First-principles data

Si(100)-(2×1), with one H on each dimer atom versus methylated amorphous SiO2 (a model of SiOCH), with 2.8 Si-CH3 and 1.4 OH per nm², initial uptake of tricarbonyl(2,3-dimethylbutadiene)ruthenium with no inhibitor, gas-phase precursor at a pressure of 10 Pa; transition-state theory on HSE06-D3(BJ)//r2SCAN+rVV10 (no better than guessing on published processes) (remark: r2SCAN+rVV10 missed its lab check on sticking probabilities; first steps on ideal surfaces, not a film's selectivity; one patch of a glass that a learned potential made; the limits are for a further step that takes 1 s or no time; the slab may have a lower form; this approach missed its lab check on selectivity; uptake on SiOCH may be too low); lower bound on log10 of the ratio of the uptake rate on H-terminated Si to that on SiOCH at 250 °C -2.2; lower bound on log10 of the ratio of the uptake rate on H-terminated Si to that on SiOCH at 350 °C -1.5; upper bound on log10 of the ratio of the uptake rate on H-terminated Si to that on SiOCH at 250 °C 0.0; upper bound on log10 of the ratio of the uptake rate on H-terminated Si to that on SiOCH at 350 °C 1.4